Simulation summary

Crystal & Space group & System & Theory & Remark & Result \\
\hline
cubic boron nitride & F$\bar{4}$3m & boron interstitial, charge -1, Cs but nearly C2v symmetry, local vibrational mode: the highest of 3, mainly a stretch of N-B & r²SCAN & - & harmonic frequency 1701 1/cm; harmonic vibrational frequency with the defect's ¹¹B replaced by ¹⁰B 1744 1/cm; harmonic LVM frequency for ¹⁵N instead of ¹⁴N at one nitrogen located 1.32 Å from the defect boron 1675 1/cm \\
clean Ru(0001) surface & - & gain peak (mostly the symmetric C-H stretch of CH2 bonded to O and Ru) in the infrared difference spectrum (after less before, reacting groups only, field normal to the surface, 20 cm-1 line width) of the step OMe* → H2C=O* + H* (earlier: OMe is adsorbed alone), 1.0 nm² supercell & r2SCAN+rVV10 & such values missed their lab check in r2SCAN+rVV10; the product may have lower forms & harmonic vibrational frequency 2961 1/cm \\
a-SiO$_2$ with 4.1 surface OH sites per nm² & - & band of the rock of CH3 bonded to Si (mixed with the antisymmetric Si-C stretch of CH3 bonded to Si; the 3rd highest in wavenumber of 3 such; one mode per cell) at the reacting site after the step O-H* + SiMe3(NC4H8) → O-SiMe2(NC4H8)* + CH4, 1.5 nm² supercell & rev-vdW-DF2 & such values missed their lab check in r2SCAN+rVV10; one small patch, and a learned potential made the glass; the product may have lower forms & harmonic vibrational frequency 673 1/cm \\
H-terminated Si(110) (apart from the reaction site) & - & band of the Si-H stretch of SiH bonded to three Si (2 modes per cell) beside the reacting site before the step AsH3(g) → AsH2* + H* (at two bonded surface atoms (bare Si and bare Si)), 1.3 nm² supercell & r2SCAN+rVV10 & - & intensity-weighted band center in the harmonic approximation 2141 1/cm; anharmonicity-corrected wavenumber (Morse model) 2060 1/cm; harmonic wavenumber after deuteration (H → D) 1539 1/cm \\
AlN(0001), with OH on three in four of the top Al atoms and H2O on the rest & - & band of the O-H stretch of weakly hydrogen-bonded OH bonded to Al (the lower in wavenumber of 2 such; 6 modes per cell), 1.0 nm² cell & GGA-PBEsol & the slab has an unscreened polarization field & intensity-weighted band center in the harmonic approximation 3557 1/cm \\
β-Si$_3$N$_4$(0001) covered with NH$_2$ (6.0 nm⁻²) and NH (6.0 nm⁻²) & - & band of the rock of CH3 bonded to Si (mixed with the antisymmetric Si-C stretch of CH3 bonded to Si; the 3rd highest in wavenumber of 3 such; one mode per cell) at the reacting site after the step N-H* + SiMe3Cl → N-SiMe2Cl* + CH4, 1.5 nm² supercell & HSE06-D3(BJ) & such values missed their lab check in r2SCAN+rVV10; the product may have lower forms & harmonic vibrational frequency 702 1/cm \\
otherwise clean Si0.25Ge0.75(001)-2×1 & - & band of the bend of SiH bonded to two Ge and Si (4 modes per cell) at the reacting site before the step H* + H* → H2(g) (at the two atoms of one dimer (Si-H and Si-H)), 2.5 nm² supercell & rev-vdW-DF2 & - & intensity-weighted band center in the harmonic approximation 580 1/cm \\
a-InGaZnO$_4$ with 6.9 surface OH sites per nm² & - & band of the Ga-F stretch of F bonded to Ga and W (mixed with the Zn-O stretch of OH bonded to two Zn; one mode per cell) at the reacting site after the step O-H* + WF6 → O-WF5* + HF, 1.2 nm² supercell & GGA-PBEsol & such values missed their lab check in r2SCAN+rVV10; one small patch, and a learned potential made the glass; the product may have lower forms; less sure, as it couples to atoms that were held & harmonic vibrational frequency 448 1/cm \\
zinc-blende GaAs & F-43m & B on Ga's site next to Sn on Ga's site, charge +1, Cs symmetry, local vibrational mode: the 2nd highest of 3 & r²SCAN & - & harmonic frequency 498 1/cm; harmonic mode frequency ω (64-site supercell, Brillouin zone sampled at one point) 506 1/cm; harmonic vibrational frequency with the defect's ¹¹B replaced by ¹⁰B 521 1/cm \\
wurtzite gallium mononitride & P6$_3$mc & aluminum-vacancy pair (Al$_{Ga}$–Va$_{Ga}$), charge -3, C1 symmetry, local vibrational mode: the 2nd highest of 5 found about its light atoms, mostly of atoms other than the defect's Al & HSE06 at r2SCAN's lattice & may lie within the host's longitudinal optical band & harmonic frequency 772 1/cm \\
clean Mo(110) surface & - & band of the symmetric Mo-O stretch of O bonded to three Mo (one mode per cell) at the reacting site after the step OMe* → O* + CH3* (earlier: OMe is adsorbed alone), 1.1 nm² supercell & r2SCAN+rVV10 & such values missed their lab check in r2SCAN+rVV10; the product may have lower forms & harmonic vibrational frequency 547 1/cm; harmonic wavenumber after deuteration (H → D) 545 1/cm \\
antiferrodistortive strontium titanium trioxide & - & interstitial hydrogen, charge +1, C1 but nearly C2v symmetry, local vibrational mode: the highest of 2, mainly a stretch of O-H & HSE06 at r2SCAN's lattice & the perfect host has unstable modes in r2SCAN & harmonic frequency 3709 1/cm \\
hydroxylated m-HfO$_2$($\bar{1}$11) surface (OH coverage: 2.3 nm⁻² terminal, 2.3 nm⁻² bridging) & - & band of the bend of OH bonded to two Hf (the lower in wavenumber of 2 such; 2 modes per cell) at the reacting site after the step O-H* + MoF6 → O-MoF5* + HF, 1.3 nm² supercell & r2SCAN+rVV10 & such values missed their lab check in r2SCAN+rVV10; other bonds also changed, which the equation doesn't show; the product may have lower forms & intensity-weighted band center in the harmonic approximation 847 1/cm; harmonic wavenumber after deuteration (H → D) 639 1/cm \\
clean Ir(111) surface & - & band of the symmetric W-Cl stretch of Cl bonded to Ir and W (one mode per cell) at the reacting site after the step WCl5 → WCl4* + Cl*, 1.0 nm² supercell & GGA-PBEsol & such values missed their lab check in r2SCAN+rVV10; the product may have lower forms & harmonic vibrational frequency 313 1/cm \\
2H-moly disulfide & - & nitrogen-oxygen pair (N$_{S}$–O$_{S}$), 2H polytype, at the measured lattice, charge -1, C3v symmetry, local vibrational mode: the 2nd highest of 3, 2-fold degenerate & r²SCAN & - & harmonic frequency 542 1/cm; wavenumber ν̃ in the harmonic approximation from the smaller displacement set of the XC functional comparison 545 1/cm; harmonic LVM frequency (defect nitrogen as ¹⁵N instead of ¹⁴N) 527 1/cm; ¹⁸O-labelled mode wavenumber in the harmonic approximation (label replacing the ¹⁶O of the defect) 542 1/cm \\
bare α-Al$_2$O$_3$(0001) slab & - & band of the rock of CH3 bonded to Si (mixed with the antisymmetric Si-C stretch of CH3 bonded to Si; the 2nd highest in wavenumber of 4 such; one mode per cell) at the reacting site after the step SiMe3Cl → SiMe3* + Cl*, 1.4 nm² supercell & GGA-PBEsol & such values missed their lab check in r2SCAN+rVV10; other bonds also changed, which the equation doesn't show; the product may have lower forms & harmonic vibrational frequency 770 1/cm \\
c-diindium trioxide & - & carbon-gallium pair (C$_{O}$–Ga$_{In}$), charge +2, C1 symmetry, local vibrational mode: the 3rd highest of 3 found about its light atoms, mainly a stretch of Ga-C & r²SCAN & its lab check passed, but had no case like this & harmonic frequency 802 1/cm; harmonic wavenumber ν̃ with the defect's carbon-12 atom replaced by carbon-13 793 1/cm \\